Simulation summary

We ran r²SCAN+rVV10 on Rb3Np2ZrSe6 [C2/m] and found that its density of states at the Fermi level is 0.25 per eV per atom.
We ran r²SCAN on ScRuPdSn [F$\bar{4}$3m, cubic] and found that its density of states at the Fermi level is 0.74 per eV per atom.
We ran r²SCAN+rVV10 on Ba$_{2}$PdP$_{2}$ [C2/m, monoclinic] and found that its density of states at the Fermi level is 0.50 per eV per atom.
When NbVW$_{4}$Mo$_{2}$ [P$\bar{4}$m2, tetragonal] is calculated with r²SCAN, the density of states at the Fermi level is 0.42 per eV per atom.
We ran r²SCAN on Zr2CoNi [P-1] and found that its density of states at the Fermi level is 0.70 per eV per atom.
We ran r²SCAN on MnNi2Zn [Fm-3m] and found that its density of states at the Fermi level is 0.25 per eV per atom.
We ran r²SCAN on Cr$_{2}$MnSi$_{6}$ [C222, orthorhombic] and found that its density of states at the Fermi level is 0.27 per eV per atom.
We ran r²SCAN on ThCoGa$_{4}$ [Cmcm, orthorhombic] and found that its density of states at the Fermi level is 0.40 per eV per atom.
We ran r²SCAN on Hf$_{3}$Fe$_{4}$P$_{4}$ [Immm, orthorhombic] and found that its density of states at the Fermi level is 0.58 per eV per atom.
We ran r²SCAN on ZrAuZnGa [Pmmm, orthorhombic] and found that its density of states at the Fermi level is 0.44 per eV per atom.
When ScRu$_{2}$RhGa$_{4}$ [R$\bar{3}$m, rhombohedral] is calculated with r²SCAN, the density of states at the Fermi level is 0.27 per eV per atom.
We ran r²SCAN on NbRhZn$_{2}$ [Pmmn, orthorhombic] and found that its density of states at the Fermi level is 0.27 per eV per atom.